Simulation summary

Compound, Space group, Case, lab value, Theory, Remark, Result
ZB InP(110), -, 16.9 Å film, "ionisation energy 5.69 eV (zincblende, (110) face, 300 K, photoemission)", DFT (PBEsol), -, VBM depth below vacuum 5.2 eV
KFeSe2(001), "C2/c, #15", 7.8 Å film, -, DFT-LDA, not the ground state, net magnetization 0.6 μB per atom
Ag2InGaSe4(100), "I-4, #82", 6.0 Å film, -, HSE06@PBE, -, electron affinity (EA) 4.6 eV
rutile MgF2, "P42/mnm, #136", "silver on the magnesium site (AgMg), under -2.4% of biaxial strain in the (001) plane, 1 in 8", -, DFT (PBEsol), -, total spin magnetic moment of the cell 1 Bohr magnetons; highest spin magnetic moment among all atomic sites 0.598 Bohr magnetons